DFT results

neutral Br atom interacting with a neutral Zr atom in vacuum, lowest electronic state found, head-on collision, by centre-of-mass energy
functional: scalar-relativistic LDA
remark: not checked against measurements
closest-approach distance at 1000 eV: 0.626 Å
closest-approach distance at 3000 eV: 0.4486 Å

TiSi₂ growth by thermal ALD from successive pulses of TiF₄, SiH₄ and H₂ on a C54-TiSi₂(111) substrate with Si termination, doses: 10 Pa for 2 s then 100 Pa for 10 s then 100 Pa for 10 s, with 5 s purges
functional: a mean-field microkinetic model on r2SCAN+rVV10//rev-vdW-DF2 (worse than guessing on published processes)
remark: this model missed its lab check; some by-products' volatility is assumed; saturation is unsure, as dense layers rebuild the surface; no growth of TiSi2; that may be false, as this functional puts deposition too far uphill; not yet steady
net Si deposition per ALD cycle at 100 °C: 0.00 atoms/nm²
net Ti deposition per ALD cycle at 100 °C: 0.00 atoms/nm²

acetylacetone (enol) adsorbed on hydroxylated monoclinic HfO2(-111), with 2.3 terminal OH, 2.3 bridging OH and 2.3 H2O per nm², coverage 0.76 per nm², reacted: split into C5H7O2 (on Hf) and H (on O), 1 O-H bond opened
functional: HSE06-D3//r2SCAN+rVV10
remark: not checked against measurements; other products may be lower
reactive adsorption energy relative to the gas-phase molecule (negative = exothermic): -1.52 eV

Y-doped wurtzite GaN with Y on 16.7% of cation sites, (0001) film at -3% biaxial strain, one quasi-random Ga40Y8N48 cell, lowest unconstrained path found for polarization reversal in 48 formula units
functional: r2SCAN+rVV10
remark: not checked against measurements
energy barrier for polarization reversal: 99.0 meV per formula unit

InGaZnO₄ with an amorphous structure, O atom (of a hydroxyl; neighbours Ga at 1.97 Å (which has 5 O), Ga at 2.09 Å (5 O), Zn at 2.35 Å (5 O); H at 0.971 Å; 0.97 Å from the defect) at interstitial H (charge -1; as a hydroxyl; nearest metals Ga at 2.5 Å, Ga at 2.5 Å, Ga at 2.8 Å, Ga at 2.9 Å and In at 3.0 Å)
functional: DFT (r2SCAN)
remark: such values missed their lab check; a learned potential made the glass; metals trap two of the electrons, and in HSE06 such forms are almost never as stable as charge +1; includes a lasting rearrangement of the glass
¹⁷O quadrupolar coupling constant C_Q: -6.61 MHz
quadrupolar asymmetry parameter ηQ: 0.25

OH-terminated wurtzite ZnO(0001) with a bridging hydroxyl density of 5.6 nm⁻², (dimethylamino)trimethylsilane adsorbed, 1.08 nm² cell
functional: transition-state theory on ωB97M-V//r2SCAN+rVV10
remark: not checked against measurements; includes a rearrangement of the surface; the polar slab has an unscreened field
activation energy for molecular desorption from the Arrhenius equation at 250 °C: 0.87 eV
lg(k_des/s⁻¹), molecular desorption, T = 150 °C: 8.7
lg(k_des/s⁻¹), molecular desorption, T = 250 °C: 10.7
lg(k_des/s⁻¹), molecular desorption, T = 350 °C: 12.0
lg(k_des/s⁻¹), molecular desorption, T = 450 °C: 12.9

β-Si₃N₄, C–O complex (C_Si–Oᵢ), charge -2, C1 symmetry, local vibrational mode: the 2nd highest of 2 found about its light atoms
functional: PBEsol at r2SCAN's lattice
remark: further local modes may be missing; may lie within the host's longitudinal optical band
ω_harm: 1132 cm⁻¹

amorphous oxide with a metal composition of In:Ga:Zn = 3:1:1, Zn atom (bonded to 5 O; 3.90 Å from the defect) at an O vacancy holding one H (charge -1; as H on metal; the missing O was bonded to 2 In and 1 Zn; nearest metals In at 1.6 Å, In at 2.1 Å, In at 2.2 Å, Zn at 2.6 Å and Zn at 3.1 Å)
functional: DFT (r2SCAN)
remark: not checked against measurements; a learned potential made the glass; it may ionize in a larger cell; metals trap two of the electrons, and in HSE06 such forms are almost never as stable as charge +1; without the cell's charged background, about 0.2 eV higher per unit of positive charge; with the core hole its sign may differ
initial-state Zn 1s core-level shift (CLS) from the mean Zn binding energy in the defect-free film: -0.12 eV
defect-induced initial-state shift in the Zn 1s binding energy of the same atom: 0.02 eV

gas-phase reaction MeCpH → cyclo[C(CH2)CH2CHCHCH] + H, MeCpH: 1-methylcyclopentadiene
functional: CCSD(T)//PBE0-D3(BJ)
remark: not checked against measurements
reaction enthalpy ΔrH at T = 298 K: 343.8 kJ/mol

Si(111), with one F on each top Si atom, etch step (*Si)SiF3 → *SiF + SiF2(g) (SiF2 leaving; once the site has reacted with 2 F2), 1.15 nm² cell
functional: HSE06-D3(BJ)//r2SCAN+rVV10 with a ωB97M-V cluster correction
remark: r2SCAN+rVV10 missed its lab check on barriers; an adsorbed atom starts beneath the surface; the saddle may be that of another motion
effective barrier including desorption, defined as the largest rise from any state to a later state: 1.68 eV

HCHO_ad → HCO_ad + H_ad on Al-terminated γ-TiAl (110)
functional: rev-vdW-DF2
dTS(C-H), breaking bond: 1.55 Å
ν_imag of the transition state (magnitude, slab frozen): 1039 cm⁻¹
net atomic Bader charges summed over the adsorbate in the transition state: -2.00 e
E_ZPE(TS) − E_ZPE(IS): -0.18 eV

beta-Ga₂O₃ [C2/m], As replacing O (As_O), on the O site with 3 Ga neighbours at a mean 1.91 Å, net spin 1 μB at charge 0 and 0 μB at charge -1
functional: hybrid DFT (HSE06)
remark: one charge is never the lowest (negative U); such energies were too low in their lab check
Eem^vert (e⁻ capture, initial q = 0): 0.22 eV
vertical electron photoionization energy of the defect in charge state -1: 2.34 eV

2H-WSe₂ [P6₃/mmc], Sb replacing Se (Sb_Se), in the growth that favours it most, with chemical potentials relative to the elements of 0 eV for Sb and -0.92 eV for Se
functional: r2SCAN+rVV10 with HSE06 band edges
remark: not checked against measurements
defect formation energy ΔHD,q (q = -1, EF = EV): 1.71 eV
defect formation energy at mid-gap: 0.96 eV

near-interface N-Ga3 dangling bond for Al₂O₃ on Al₀.₂₅Ga₀.₇₅N(0001), 1.0 Å into the Al0.25Ga0.75N from interface 2, the N face, (000-1), of Al0.25Ga0.75N against Al2O3, total charge 0, reaction: N-H + H′2 → N-H′ + HH′
functional: hybrid DFT (HSE06)
remark: one path at one site in one model; more than one step, with one saddle converged; not checked against measurements
E(TS) w.r.t. isolated passivated site (q = 0) + gas-phase H₂: 2.90 eV

CH₂CCHCC/RhAl(110) with mixed Al/Rh termination
functional: rev-vdW-DF2
total net Bader charge summed over the adsorbate atoms: -1.96 e
change in work function due to adsorption of one adsorbate per 1.01 nm²: -0.29 eV
highest harmonic vibrational frequency of the adsorbate: 3074 cm⁻¹

ordered Ga₀.₁₂₅Al₀.₈₇₅N [Cm], Fe at an interstitial site (Feᵢ), an ordered alloy
functional: DD-RSH-CAM
remark: a lower state may be missing; a charge may not be stable; a further charge may be stable; this method missed its lab check
lower end of the stable charge-state range: -2 e